Computed values

compound & space group & method & remark & formation energy [eV per atom] \\
\hline
MgGaAlSe$_2$Te$_2$ & C2, no. 5 & r2SCAN & - & -0.8 \\
YFeF$_6$ & Fm-3m, no. 225 & HSE06 & - & -3.5 \\
Cu$_3$AlIn$_2$Se$_6$ & C2, no. 5 & rVV10 & - & -0.3 \\
LaRuCo$_2$ & R3m, no. 160 & SevenNet-l3i5 (machine-learned potential) & - & -0.1 \\
CoCu$_3$In$_6$ & P3m1, no. 156 & MACE-MPA-0 (machine-learned potential) & - & 0.0 \\
Y$_5$Ru$_4$Ga & P4/mmm, no. 123 & PBEsol & - & -0.3 \\
Pd$_2$Hf$_3$Si$_4$ & C2/m, no. 12 & r2SCAN & - & -0.8 \\
La$_2$PtCuGe$_4$ & Amm2, no. 38 & PET-MAD-S 1.6 (machine-learned potential) & - & -0.8 \\
SnGe$_3$ & Pmm2, no. 25 & PET-OMat-S (machine-learned potential) & - & 0.0 \\
SrBiF5 & C2/c & r2SCAN & - & -3.3 \\
Rh$_2$Ga$_2$Ge & P-3m1, no. 164 & HSE06 & doubtful: it includes the strain energy of another functional's geometry & -0.7 \\
Ta10CoIr & C2/m & LDA & doubtful: it includes the strain energy of another functional's geometry & -0.1 \\
La2Pt2Mg & P4/mbm & LDA & - & -0.9 \\
Ti6Ta2Mo & P-3 & PET-OMat-S (machine-learned potential) & - & 0.0 \\
Cs$_2$RbScF$_6$ & Fm-3m, no. 225 & PBEsol & - & -3.3 \\
Ca4Ga2N & I41/amd & WC & doubtful: it includes the strain energy of another functional's geometry & -0.8 \\